Calculated properties

Q: What does HSE06 hybrid DFT give for BaMg$_{2}$AgSi (space group Fmm2)?
A: The D(E) averaged from about 0.4 eV below to about 0.4 eV above E$_{F}$ is 0.374 states/eV per atom.

Q: What does HSE06 hybrid DFT give for CaLa3Se4 (space group Cmmm)?
A: The D(E) averaged from about 0.4 eV below to about 0.4 eV above E$_{F}$ is 0.407 states/eV per atom.

Q: What does r2SCAN meta-GGA give for Pd$_{2}$Au$_{16}$In$_{9}$ (space group Cm) (widely separated impurity pair)?
A: The D(E) averaged from about 0.4 eV below to about 0.4 eV above E$_{F}$ is 0.311 states/eV per atom and the pair association energy (negative favors association) is -0.048 eV.

Task: estimate the r2SCAN+rVV10+SOC result for a Ta$_{\mathrm{Zr}}$ center (site 2 of 2) in ScHfZr$_{2}$ (space group Pnma) (substitution level 1/16).
Answer: D(E) averaged from about 0.4 eV below to about 0.4 eV above E$_{F}$ 0.913 states/eV per atom

Task: estimate the HISS result for Ag substituting for Rh in Y3IrRhPtZn3 (space group P3) (1 in 6).
Answer: D(E) averaged from about 0.4 eV below to about 0.4 eV above E$_{F}$ 0.447 states/eV per atom

Task: estimate the SOGGA result for a Cl$_{\mathrm{S}}$ center in CsYbS$_{2}$ (space group P6$_{3}$/mmc) (substitution level 1/16).
Answer: D(E) averaged from about 0.4 eV below to about 0.4 eV above E$_{F}$ 0.175 states/eV per atom

Task: estimate the r2SCAN+rVV10 result for a S$_{\mathrm{i}}$[0] center in Y$_{5}$S$_{7}$ (space group C2/m) (cell size N$_{atoms}$ = 36).
Answer: D(E) averaged from about 0.4 eV below to about 0.4 eV above E$_{F}$ 0.091 states/eV per atom

Task: estimate the DFT (PBEsol) result for ZrVCuAgGa$_{4}$ (space group Pmm2).
Answer: D(E) averaged from about 0.4 eV below to about 0.4 eV above E$_{F}$ 0.622 states/eV per atom and alloy formation enthalpy from the P4mm parent compounds ZrVCu$_{2}$Ga$_{4}$ and ZrVAg$_{2}$Ga$_{4}$ 16.95 meV/atom

Q: What does DFT (PBEsol) give for a Ge$_{\mathrm{Si}}$ center in LaRh$_{6}$Si$_{3}$Sb (space group P$\bar{6}$m2) (substitution level 1/9)?
A: The D(E) averaged from about 0.4 eV below to about 0.4 eV above E$_{F}$ is 0.414 states/eV per atom.

Q: What does r2SCAN meta-GGA give for a Si$_{\mathrm{Sb}}$ center in Ba$_{3}$SbO$_{6}$ (space group R$\bar{3}$) (substitution level 1/4)?
A: The D(E) averaged from about 0.4 eV below to about 0.4 eV above E$_{F}$ is 0.744 states/eV per atom.

Task: estimate the r2SCAN meta-GGA result for a Ge$_{\mathrm{Al}}$ center in Sr$_{3}$TaAl$_{2}$O$_{9}$ (space group P$\bar{3}$m1) (substitution level 1/6).
Answer: D(E) averaged from about 0.4 eV below to about 0.4 eV above E$_{F}$ 0.302 states/eV per atom

Task: estimate the HSE06 hybrid DFT result for Ca$_{2}$Ag (space group I4/mmm).
Answer: D(E) averaged from about 0.4 eV below to about 0.4 eV above E$_{F}$ 0.696 states/eV per atom